DFT results

Q: What does PBEsol give for Sn-substituted anatase TiO2 (7 Sn on Ti sites per 8 formula units) (one quasi-random supercell, fully relaxed lattice, P-42m symmetry, parent anatase axes a ≤ b, monodomain response at 0 K and fixed strain) (remark: the same calculation in r2SCAN+rVV10 missed its lab check)?
A: The mean static permittivity is 11.8, the static permittivity along a is 12.9, the static permittivity along b is 12.9 and the static permittivity along c is 9.69.

Q: What does LDA give for Ba-substituted polar orthorhombic HfO2 with Ba on 3.12% of cation sites and 1.56% of the O sites vacant to compensate it ((001) epitaxial film, -2% biaxial strain, alloy modeled by one Hf31BaO63 SQS) (remark: not checked against measurements)?
A: The mean static permittivity (at fixed strain) is 20.1, the static permittivity normal to the film (at fixed strain) is 21.4, the mean optical permittivity is 5.16, the static permittivity along the long axis a (at fixed strain) is 18.1, the static permittivity along b (at fixed strain) is 20.9 and the static permittivity along the polar axis c (at fixed strain) is 21.4.

Task: estimate the r²SCAN result for HfO2 in the monoclinic P21/c phase (on a (001) polar-phase template at +1% epitaxial strain, each phase in its own minimum-energy orientation) (remark: not checked against measurements).
Answer: mean static permittivity (at fixed strain) 18.4, static permittivity normal to the film (at fixed strain, with its long axis along the film's normal and its twofold axis in the film's plane) 15.2, mean optical permittivity 4.57, lowest principal static permittivity (at fixed strain) 14.9, middle principal static permittivity (at fixed strain) 19.9 and highest principal static permittivity (at fixed strain) 20.3

Q: What does LDA give for Gd-substituted polar orthorhombic Hf0.5Zr0.5O2 with Gd on 6.25% of cation sites and 1.56% of the O sites vacant to compensate it ((111) epitaxial film, +1% biaxial strain, alloy modeled by one Hf15Zr15Gd2O63 SQS) (remark: not checked against measurements)?
A: The mean static permittivity (at fixed strain) is 24.2, the static permittivity normal to the film (at fixed strain) is 23.5, the mean optical permittivity is 5.26, the static permittivity along the long axis a (at fixed strain) is 20.7, the static permittivity along b (at fixed strain) is 25.8 and the static permittivity along the polar axis c (at fixed strain) is 26.1.

Task: estimate the r2SCAN+rVV10 result for tetragonal (P42/nmc) HfO2 with La on 6.25% of the cation sites and compensating vacancies on 1.56% of the O sites (clamped to the polar phase's (111) plane at +2% biaxial strain, in its own lowest orientation, one quasi-random Hf30La2O63 cell) (remark: this method missed its lab check; the tetragonal cell is distorted, and is tetragonal only on average).
Answer: mean static permittivity (at fixed strain) 28.8, static permittivity normal to the film (at fixed strain, with its fourfold axis at about 55° to the film's normal) 23.9, lowest principal static permittivity (at fixed strain) 21.3, middle principal static permittivity (at fixed strain) 27.7 and highest principal static permittivity (at fixed strain) 37.4

Task: estimate the LDA result for Ge-doped tetragonal ZrO2 (P42/nmc) with 6.25% of the cation sites substituted (on a (111) polar-phase template at +2% epitaxial strain, in its own energetically favored orientation, one Zr30Ge2O64 quasirandom configuration) (remark: the same calculation in r2SCAN+rVV10 missed its lab check).
Answer: mean static permittivity (at fixed strain) 39.2, static permittivity normal to the film (at fixed strain, with its fourfold axis at about 55° to the film's normal) 29.3, lowest principal static permittivity (at fixed strain) 20.4, middle principal static permittivity (at fixed strain) 36.4 and highest principal static permittivity (at fixed strain) 60.8

Task: estimate the r²SCAN result for tetragonal P42/nmc ZrO2 with La substituting 6.25% of the cation sites and charge-compensating vacancies on 1.56% of the O sites (on a (001) polar-phase template at -1% epitaxial strain, in its own energetically favored orientation, one Zr30La2O63 quasirandom configuration) (remark: the same calculation in r2SCAN+rVV10 missed its lab check).
Answer: mean static permittivity (at fixed strain) 53.1, static permittivity normal to the film (at fixed strain, with its fourfold axis in the film's plane) 74.0, lowest principal static permittivity (at fixed strain) 20.5, middle principal static permittivity (at fixed strain) 60.1 and highest principal static permittivity (at fixed strain) 78.8

Task: estimate the PBEsol result for polar orthorhombic (space group No. 29) Hf0.5Zr0.5O2 with Ca on 3.12% of cation sites, compensating V_O on 1.56% and uncompensated V_O on 3.12% of O sites (zero stress, one Zr16Hf15CaO61 special quasirandom structure (SQS)) (remark: not checked against measurements).
Answer: mean static permittivity (at fixed strain) 25.2, mean optical permittivity 5.86, static permittivity along the long axis a (at fixed strain) 21.8, static permittivity along b (at fixed strain) 27.3 and static permittivity along the polar axis c (at fixed strain) 26.7

Q: What does PBEsol give for Ga-substituted polar orthorhombic HfO2 with Ga on 18.8% of cation sites and 4.69% of the O sites vacant to compensate it (zero stress, one Hf26Ga6O61 special quasirandom structure (SQS))?
A: The mean static permittivity (at fixed strain) is 22.6, the static permittivity along the long axis a (at fixed strain) is 20.7, the static permittivity along b (at fixed strain) is 24.0 and the static permittivity along the polar axis c (at fixed strain) is 23.0.

Q: What does PBEsol give for LaAlO3 perovskite ((001) epilayer, biaxial strain -3%, SG I4/mcm, pseudocubic a ≤ b, single domain, T = 0 K, const. strain) (remark: not checked against measurements)?
A: The mean static permittivity is 23.7, the static permittivity normal to the film is 30.2, the static permittivity along a is 20.5, the static permittivity along b is 20.5 and the static permittivity along c is 30.2.

Task: estimate the PBEsol result for a rutile-type TiO2–SiO2 superlattice with (001) interfaces (1 and 1 cation planes in turn, stress-free, space group Cmmm, the ideal rutile cell's axes a ≤ b, single domain at 0 K and fixed strain) (remark: the same calculation in r2SCAN+rVV10 missed its lab check; functionals disagree over twofold along one direction; undoped rutile TiO2 comes out much too soft).
Answer: mean static permittivity 157, static permittivity normal to the layers 415, static permittivity along a 27.4, static permittivity along b 27.4 and static permittivity along c 415

Q: What does PBEsol give for anatase-type TiO2 with Ti-site co-doping by 1 In and 1 P per 8 formula units (lowest-energy ordering found, stress-free Cm structure, ideal anatase setting with a ≤ b, clamped single-domain response at 0 K) (remark: the same calculation in r2SCAN+rVV10 missed its lab check; the cell is polar, so this may be a frozen ferroelectric's response)?
A: The mean static permittivity is 32.9, the static permittivity along a is 46.1, the static permittivity along b is 34.3 and the static permittivity along c is 18.3.

Q: What does LDA give for tetragonal P42/nmc HfO2 with Sc substituting 18.8% of the cation sites and charge-compensating vacancies on 4.69% of the O sites (zero stress, one Hf26Sc6O61 special quasirandom structure (SQS)) (remark: the same calculation in r2SCAN+rVV10 missed its lab check; the tetragonal cell is distorted, and is tetragonal only on average; nearer to cubic than to tetragonal)?
A: The mean static permittivity (at fixed strain) is 24.5, the lowest principal static permittivity (at fixed strain) is 22.6, the middle principal static permittivity (at fixed strain) is 23.7 and the highest principal static permittivity (at fixed strain) is 27.2.

Q: What does r²SCAN give for polar orthorhombic (Pca21) HfO2 with Fe on 12.5% of the cation sites and compensating vacancies on 3.12% of the O sites (stress-free, one quasi-random Hf28Fe4O62 cell)?
A: The mean static permittivity (at fixed strain) is 23.5, the static permittivity along the long axis a (at fixed strain) is 20.2, the static permittivity along b (at fixed strain) is 23.9 and the static permittivity along the polar axis c (at fixed strain) is 26.3.

Task: estimate the PBEsol result for a rutile TiO2 supercell (8 formula units) containing 1 oxygen vacancy and 2 Ga substituting for Ti (lowest-energy configuration sampled, (001) thin film at 0% biaxial epitaxial strain, space group P1, axes referred to ideal rutile with a ≤ b, monodomain at 0 K and constant strain) (remark: the same calculation in r2SCAN+rVV10 missed its lab check; functionals disagree on whether it's polar; the cell is polar, so this may be a frozen ferroelectric's response; undoped rutile TiO2 comes out much too soft).
Answer: mean static permittivity 94.8, static permittivity normal to the film 59.3, static permittivity along a 95.9, static permittivity along b 129 and static permittivity along c 59.4

Task: estimate the r2SCAN+rVV10 result for aluminum- and fluorine-doped tetragonal ZrO2 (space group P42/nmc) with Al on 12.5% of the cation sites and F on 6.25% of the anion sites (zero stress, one Zr28Al4O60F4 special quasirandom structure (SQS)) (remark: this method missed its lab check; the tetragonal cell is distorted, and is tetragonal only on average).
Answer: mean static permittivity (at fixed strain) 35.7, lowest principal static permittivity (at fixed strain) 18.4, middle principal static permittivity (at fixed strain) 40.8 and highest principal static permittivity (at fixed strain) 47.8

Q: What does HSE06 give for scandium- and fluorine-doped tetragonal ZrO2 (space group P42/nmc) with Sc on 3.12% of the cation sites and F on 1.56% of the anion sites (zero stress, one Zr31ScO63F special quasirandom structure (SQS)) (remark: the same calculation in r2SCAN+rVV10 missed its lab check)?
A: The mean static permittivity (at fixed strain) is 55.5, the lowest principal static permittivity (at fixed strain) is 18.4, the middle principal static permittivity (at fixed strain) is 68.6 and the highest principal static permittivity (at fixed strain) is 79.4.

Q: What does HSE06 give for P21/c-phase Hf0.5Zr0.5O2 with 6.25% of cation sites La, 3.12% of cation sites Si and 1.56% of O sites vacant to compensate charge (zero stress, one Zr15Hf14La2SiO63 special quasirandom structure (SQS))?
A: The mean static permittivity (at fixed strain) is 19.0, the lowest principal static permittivity (at fixed strain) is 16.1, the middle principal static permittivity (at fixed strain) is 19.5 and the highest principal static permittivity (at fixed strain) is 21.5.

Task: estimate the r²SCAN result for monoclinic Hf0.5Zr0.5O2, space group P21/c, doped with beryllium (3.12% of cation sites) and containing 1.56% compensating oxygen vacancies (on a (001) polar-phase template at 0% epitaxial strain, in its own energetically favored orientation, one Zr16Hf15BeO63 quasirandom configuration) (remark: not checked against measurements).
Answer: mean static permittivity (at fixed strain) 18.6, static permittivity normal to the film (at fixed strain, with its long axis along the film's normal and its twofold axis in the film's plane) 15.7, mean optical permittivity 4.65, lowest principal static permittivity (at fixed strain) 15.4, middle principal static permittivity (at fixed strain) 20.1 and highest principal static permittivity (at fixed strain) 20.3

Task: estimate the r2SCAN+rVV10 result for Gd-substituted polar orthorhombic HfO2 with Gd on 6.25% of cation sites and 1.56% of the O sites vacant to compensate it ((001) epitaxial film, +3% biaxial strain, alloy modeled by one Hf30Gd2O63 SQS) (remark: not checked against measurements).
Answer: mean static permittivity (at fixed strain) 25.6, static permittivity normal to the film (at fixed strain) 27.0, mean optical permittivity 4.65, static permittivity along the long axis a (at fixed strain) 20.4, static permittivity along b (at fixed strain) 29.4 and static permittivity along the polar axis c (at fixed strain) 27.0

Q: What does r²SCAN give for tetragonal P42/nmc HfO2 with Yb substituting 12.5% of the cation sites and charge-compensating vacancies on 3.12% of the O sites (zero stress, one Hf28Yb4O62 special quasirandom structure (SQS)) (remark: the same calculation in r2SCAN+rVV10 missed its lab check; the tetragonal cell is distorted, and is tetragonal only on average; the cell is held, and may deform if free; nearer to cubic than to tetragonal)?
A: The mean static permittivity (at fixed strain) is 26.3, the lowest principal static permittivity (at fixed strain) is 24.4, the middle principal static permittivity (at fixed strain) is 25.6 and the highest principal static permittivity (at fixed strain) is 29.0.

Task: estimate the r2SCAN+rVV10 result for ZrO2 in the polar orthorhombic Pca2_1 phase ((101)-oriented film, +2% biaxial strain) (remark: not checked against measurements).
Answer: mean static permittivity (at fixed strain) 27.8, static permittivity normal to the film (at fixed strain) 25.4, mean optical permittivity 5.06, static permittivity along the long axis a (at fixed strain) 22.2, static permittivity along b (at fixed strain) 31.2 and static permittivity along the polar axis c (at fixed strain) 29.9

Task: estimate the LDA result for rock-salt MgO with 8 Sr for Mg in 16 formula units (one quasi-random cell, stress-free, space group P1, pseudocubic axes a ≤ b ≤ c, single domain at 0 K and fixed strain) (remark: the same calculation in r2SCAN+rVV10 missed its lab check; r2SCAN+rVV10 misses the rise in permittivity seen in real (Be,Mg)O films).
Answer: mean static permittivity 14.2, static permittivity along a 12.8, static permittivity along b 14.7 and static permittivity along c 14.9

Task: estimate the LDA result for the tetragonal polymorph of ZrO2 (P42/nmc) with 3.12% of its cation sites taken by Ge and 3.12% by Ti (zero stress, one Zr30GeTiO64 special quasirandom structure (SQS)) (remark: the same calculation in r2SCAN+rVV10 missed its lab check; the cell is held, and may deform if free).
Answer: mean static permittivity (at fixed strain) 37.3, lowest principal static permittivity (at fixed strain) 22.8, middle principal static permittivity (at fixed strain) 41.9 and highest principal static permittivity (at fixed strain) 47.2

Task: estimate the PBEsol result for tetragonal (P42/nmc) HfO2 with Ti on 6.25% of the cation sites (clamped to the polar phase's (001) plane at 0% biaxial strain, in its own lowest orientation, one quasi-random Hf30Ti2O64 cell) (remark: the same calculation in r2SCAN+rVV10 missed its lab check; the tetragonal cell is distorted, and is tetragonal only on average).
Answer: mean static permittivity (at fixed strain) 33.0, static permittivity normal to the film (at fixed strain, with its fourfold axis in the film's plane) 39.4, lowest principal static permittivity (at fixed strain) 20.0, middle principal static permittivity (at fixed strain) 37.9 and highest principal static permittivity (at fixed strain) 41.3

Q: What does r²SCAN give for t-HfO2 (space group P42/nmc) co-doped with 12.5% La and 6.25% Ge on cation sites plus 3.12% compensating V_O per O site (zero stress, one Hf26La4Ge2O62 special quasirandom structure (SQS)) (remark: the same calculation in r2SCAN+rVV10 missed its lab check; the tetragonal cell is distorted, and is tetragonal only on average)?
A: The mean static permittivity (at fixed strain) is 32.5, the lowest principal static permittivity (at fixed strain) is 23.5, the middle principal static permittivity (at fixed strain) is 25.6 and the highest principal static permittivity (at fixed strain) is 48.4.

Q: What does LDA give for a (111)-stacked superlattice of perovskite-structured SrTiO3 and LaScO3 (1 and 1 cation planes in turn, stress-free, space group Pc, pseudocubic axes a ≤ b ≤ c, single domain at 0 K and fixed strain) (remark: the same calculation in r2SCAN+rVV10 missed its lab check; the cell is polar, so this may be a frozen ferroelectric's response; omits the quantum motion that keeps real SrTiO3 non-polar)?
A: The mean static permittivity is 39.9, the static permittivity normal to the layers is 41.2, the static permittivity along a is 40.5, the static permittivity along b is 39.6 and the static permittivity along c is 39.6.

Q: What does r2SCAN+rVV10 give for monoclinic (P21/c) ZrO2 with Sr on 3.12% of the cation sites and compensating vacancies on 1.56% of the O sites (clamped to the polar phase's (001) plane at -1% biaxial strain, in its own lowest orientation, one quasi-random Zr31SrO63 cell) (remark: not checked against measurements)?
A: The mean static permittivity (at fixed strain) is 19.3, the static permittivity normal to the film (at fixed strain, with its long axis along the film's normal and its twofold axis in the film's plane) is 16.5, the mean optical permittivity is 4.86, the lowest principal static permittivity (at fixed strain) is 16.2, the middle principal static permittivity (at fixed strain) is 20.5 and the highest principal static permittivity (at fixed strain) is 21.3.

Task: estimate the r2SCAN+rVV10 result for monoclinic HfO2 (P21/c) alloyed with Si at 6.25% of the metal sites (on a (111) polar-phase template at +1% epitaxial strain, in its own energetically favored orientation, one Hf30Si2O64 quasirandom configuration) (remark: not checked against measurements; the monoclinic phase is strongly distorted).
Answer: mean static permittivity (at fixed strain) 27.4, static permittivity normal to the film (at fixed strain, with its long axis at about 55° to the film's normal, its twofold axis at about 55° to the film's normal and the normal within its acute angle) 23.6, mean optical permittivity 4.49, lowest principal static permittivity (at fixed strain) 16.5, middle principal static permittivity (at fixed strain) 25.1 and highest principal static permittivity (at fixed strain) 40.7

Task: estimate the LDA result for tetragonal (P42/nmc) Hf0.5Zr0.5O2 with Lu on 6.25% of the cation sites and compensating vacancies on 1.56% of the O sites (clamped to the polar phase's (111) plane at +2% biaxial strain, in its own lowest orientation, one quasi-random Hf15Zr15Lu2O63 cell) (remark: the same calculation in r2SCAN+rVV10 missed its lab check; the tetragonal cell is distorted, and is tetragonal only on average).
Answer: mean static permittivity (at fixed strain) 35.1, static permittivity normal to the film (at fixed strain, with its fourfold axis at about 55° to the film's normal) 24.8, lowest principal static permittivity (at fixed strain) 21.2, middle principal static permittivity (at fixed strain) 28.9 and highest principal static permittivity (at fixed strain) 55.2

Task: estimate the LDA result for tetragonal P42/nmc Hf0.5Zr0.5O2 with Y substituting 6.25% of the cation sites and charge-compensating vacancies on 1.56% of the O sites (on a (111) polar-phase template at -1% epitaxial strain, in its own energetically favored orientation, one Hf15Zr15Y2O63 quasirandom configuration) (remark: the same calculation in r2SCAN+rVV10 missed its lab check).
Answer: mean static permittivity (at fixed strain) 36.4, static permittivity normal to the film (at fixed strain, with its fourfold axis at about 55° to the film's normal) 36.1, lowest principal static permittivity (at fixed strain) 22.2, middle principal static permittivity (at fixed strain) 40.2 and highest principal static permittivity (at fixed strain) 46.7

Q: What does LDA give for Ge-substituted anatase TiO2 (5 Ge on Ti sites per 8 formula units) (one quasirandom arrangement, sp. gr. P2, ideal anatase axes labeled so that a ≤ b, monodomain at T = 0 K, cell parameters fixed at zero-stress values) (remark: the same calculation in r2SCAN+rVV10 missed its lab check)?
A: The mean static permittivity is 16.3, the static permittivity along a is 17.8, the static permittivity along b is 17.8 and the static permittivity along c is 13.5.